trigonal TiMn2Pd3 (P31m, #157) by GGA-PBE → volume 15 Å3/atom